Simulation summary

| compound | symmetry | case | method | unit-cell edge length a [Å] | c [Å] | ⟨d⟩ from the doped site to its 4 NNs [Å] | relative variation of the volume per atom [%] |
|---|---|---|---|---|---|---|---|
| InAlSb2 | R3m | substitutional germanium on the aluminum site (Ge_{Al}), site fraction 1/7 | DFT (LDA) | 4.467 | 21.78 | 2.734 | 0.757 |